First-principles data

| Formula | Symmetry | Case | Functional | Lattice strain perpendicular to the (0001) planes [%] |
|---|---|---|---|---|
| HfSSe | P3m1, no. 156 | -1% isotropic strain within the (0001) plane | PBE+D3(BJ) | 0.373 |
| Rh₃Si₂ | P-3m1, no. 164 | +2% isotropic strain within the (0001) plane | r2SCAN | -2.121 |
| Zn4S3Se | P3m1 | +1.5% biaxial strain in the (0001) plane | PBEsol | -0.930 |
| Bi₂SbSe₃ | P3m1, no. 156 | -1% isotropic strain within the (0001) plane | PBE+D3(BJ) | 1.195 |
| HgCd2Zn2S5 | R3m | +3% biaxial strain in the (0001) plane | PBE | -2.129 |
| W3ZrS4Se4 | P-6m2 | +2.4% biaxial strain in the (0001) plane | PBE+D3(BJ) | -1.016 |
| GeTiO₃ | R-3, no. 148 | -1% isotropic strain within the (0001) plane | rev-vdW-DF2 | 0.953 |
| titanium dioxide (TiO₂) | P3₂21, no. 154 | +2.4% isotropic strain within the (0001) plane | PBE | -3.196 |